First-principles data

We ran PBEsol on a (110)-oriented surface of Ta2Pt [I4/mmm] (film thickness 9.9 Å) and found that its surface energy per unit area is 3.0 J m-2.